- decomposition of adsorbed CCHCCHCHCC to adsorbed CCHCHCCHC and adsorbed atomic carbon on the Ru(0001) surface: harmonic transition-state theory on RPBE//rev-vdW-DF2 log10 k_fwd (s⁻¹) at 200 °C 0.9, log10 k_fwd (s⁻¹) at 300 °C 3.0, log10 k_fwd (s⁻¹) at 400 °C 4.5, log₁₀(k_−1/s⁻¹), reverse step, per site with θ = 1 for each reacting adsorbate, T = 300 °C -2.8